Calculated properties

## Au2CuCsS2 in C2/m
r2SCAN+rVV10 results
crystal density: 6.68 g/cm³
E_compound − E_competing phases: 11 meV per atom
E_coh: 3.67 eV atom⁻¹

## CoFeAs2 in P21/m
DFT (r2SCAN) results
crystal density: 8.15 g/cm³
E_compound − E_competing phases: 100 meV per atom
E_coh: 3.92 eV atom⁻¹
N(E_F): 0.40 per eV per atom

## SnRb2Cl6 in Fm-3m
r2SCAN+rVV10 results
crystal density: 3.32 g/cm³
E_compound − E_competing phases: -162 meV per atom
E_coh: 3.28 eV atom⁻¹

## Ga2La in P6/mmm
DFT (PBE) results
crystal density: 6.38 g/cm³
E_compound − E_competing phases: -67 meV per atom
E_coh: 3.86 eV atom⁻¹
N(E_F): 0.53 per eV per atom

## NiPrAs2 in Cmme
DFT (r2SCAN) results
crystal density: 7.23 g/cm³
E_compound − E_competing phases: 52 meV per atom
N(E_F): 0.51 per eV per atom

## Al4AcBaH in P3m1
DFT (r2SCAN) results
crystal density: 4.43 g/cm³
E_coh: 3.57 eV atom⁻¹
N(E_F): 0.378 per eV per atom

## alpha-Zn2V2O7 in C2/c
DFT (r2SCAN) results
crystal density: 3.95 g/cm³
E_compound − E_competing phases: -20 meV per atom
E_coh: 5.17 eV atom⁻¹

## CsCl-type RuSi in Pm-3m
DFT (PBE) results
crystal density: 8.47 g/cm³
E_compound − E_competing phases: 7 meV per atom
E_coh: 6.29 eV atom⁻¹
N(E_F): 0.14 per eV per atom
lab value: density = 8.5 g/cm³ (β, B2)

## RhNb in Pmma
r2SCAN+rVV10 results
crystal density: 10.43 g/cm³
E_compound − E_competing phases: 26 meV per atom
E_coh: 6.72 eV atom⁻¹
N(E_F): 0.93 per eV per atom

## BiCaBa2O6 in R-3
DFT (r2SCAN) results
crystal density: 6.37 g/cm³
E_compound − E_competing phases: 69 meV per atom
E_coh: 4.80 eV atom⁻¹
N(E_F): 0.59 per eV per atom

## YBiV2O8 in I-4m2
DFT (r2SCAN) results
crystal density: 5.29 g/cm³
E_compound − E_competing phases: 5 meV per atom
E_coh: 5.91 eV atom⁻¹

## PdZrP in Pnma
DFT (r2SCAN) results
crystal density: 7.95 g/cm³
E_compound − E_competing phases: 27 meV per atom
E_coh: 5.55 eV atom⁻¹
N(E_F): 0.45 per eV per atom

## Zr2CCl2 in R-3m
vdW-DF3-opt2 results
crystal density: 4.87 g/cm³
E_compound − E_competing phases: -131 meV per atom
N(E_F): 0.31 per eV per atom

## TaIrO4 in P2/c
DFT (r2SCAN) results
crystal density: 10.85 g/cm³
E_coh: 6.44 eV atom⁻¹

## PdZn3Na2Cl12 in P-31m
rev-vdW-DF2 results
crystal density: 3.16 g/cm³
E_compound − E_competing phases: 46 meV per atom

## RhNiY2 in Fm-3m
DFT (r2SCAN) results
crystal density: 7.19 g/cm³
E_compound − E_competing phases: 36 meV per atom
E_coh: 5.17 eV atom⁻¹
N(E_F): 0.53 per eV per atom